DFT results

[DFT-HSE06] RbLiS (P4/nmm, tetragonal): calculated band gap = 3.84 eV
[DFT-r2SCAN] La2Ti3O9 (Pmmm), (001) surface (remark: may be polar): surface energy = 1.15 J/m²
[DFT-HSE06] CsPrZnTe3 (Cmcm) (remark: 4f levels left out): calculated band gap = 2.01 eV [measured: band gap = 2.12 eV (orthorhombic, approximate)]
[r2SCAN+rVV10] GdHI2 (P63/mmc, hexagonal): net moment = 0.00 μB per atom